First-principles data

[DFT-PBEsol] Sr₂TaNbO₇ [Cm, monoclinic]: average volume per atom = 17.6 A^3/atom